Sc3Se3S (space group I4132), (310) surface | DFT-r2SCAN | electron work function 4.1 eV
VMo4Si3 (space group I4/mcm), (110) surface | DFT-r2SCAN | electron work function 4.8 eV
Zr2NbSi2 (space group P4/mbm), (201) surface | DFT-r2SCAN | electron work function 4.1 eV
ThMo₂Si₂C (space group #123), (102)-oriented surface | DFT-r2SCAN | electron work function 4.0 eV
Hf₂NbIn (space group #63), (001)-oriented surface | r2SCAN+rVV10 | electron work function 4.4 eV
Ti3N2 (space group R-3c), (11-23) surface | DFT-r2SCAN | electron work function 3.9 eV
ordered Mg₀.₇₅Cd₀.₂₅Rh (space group #166), (112̄3)-oriented surface | DFT-r2SCAN | electron work function 4.2 eV
HfZn (space group #221), (111)-oriented surface | r2SCAN+rVV10 | electron work function 4.1 eV